According to r2SCAN+rVV10, the band of the Si-O stretch of OH bonded to Hf and Si (mixed with the torsion of OH bonded to Si; 2 modes per cell) at the reacting site before the step Hf-O-H* + InMe3 → Hf-O-InMe2* + CH4 (earlier: HfCl4 binds at O-H and loses Cl as HCl, then H2O replaces the grafted group's Cl with OH, releasing HCl (three times)) on (101) surface of α-cristobalite SiO2 with 4.9 Q³ silanols/nm² (lateral cell size 1.6 nm²) (remark: such values missed their lab check in r2SCAN+rVV10) has a lower end of the band's harmonic frequency range of 839 cm⁻¹, an ω_harm (highest mode of the band) of 857 cm⁻¹, a harmonic infrared absorption frequency for surface-normal polarisation of 856 cm⁻¹ and a harmonic vibrational frequency (E ∥ surface) of 841 cm⁻¹.